DFT results

HSE06 on r²SCAN geometries run on non-crystalline InGaZnO4, O atom (bonded to 1 In, 1 Ga and 1 Zn; to 1 In, 1 Ga and 2 Zn without the defect; 3.61 Å from the defect) at an O vacancy holding two H (charge 0; as one H on metal and a hydroxyl; the missing O was bonded to 3 In; nearest metals In at 2.0 Å, In at 2.1 Å, In at 2.3 Å, Zn at 3.0 Å and Zn at 3.2 Å) (remark: such values missed their lab check; a learned potential made the glass; it may ionize in a larger cell; includes a lasting rearrangement of the glass) finished: nuclear quadrupole coupling constant C_Q of ¹⁷O = 5.99 MHz